DFT results

When Ag2HgPbSe2Te2 [Fmm2, orthorhombic] is calculated with r2SCAN, the density of electronic states g(E) within roughly 0.2 eV on either side of the Fermi level is 0.263 states/eV per atom. We ran LDA on Ti3Ru [P4/mmm, tetragonal] and found that its cell volume per atom is 14.8 A^3/atom. When HgBe3S2Te2 [R3m, rhombohedral] is calculated with PBEsol, the cell volume per atom is 20.8 A^3/atom. When Zr2RuZn [P4/mmm, tetragonal] is calculated with r2SCAN, the cell volume per atom is 17.9 A^3/atom. We ran HSE06 on InAu2Bi [P1, triclinic] (remark: doubtful: it relaxed to a cell whose proportions differ from the given one's by over 8%) and found that its calculated bandgap is 0.00 eV. We ran PBEsol on KRbNa2Cd2Te4 [C222] and found that its bulk modulus K is 19 GPa. We ran PET-OMat-S (machine-learned potential) on HfTaSi [Ima2, orthorhombic] and found that its lowest q = 0 optical phonon frequency ν_opt (minus sign if imaginary) is 101.9 cm⁻¹. We ran SCAN on CV2 [P-3m1, trigonal] (+3% uniaxial strain along [0001]) and found that its density of electronic states g(E) within roughly 0.2 eV on either side of the Fermi level is 0.396 states/eV per atom, its E_strain is 11.14 meV per atom and its stress along the uniaxial loading direction (positive for tension) is 11.89 GPa.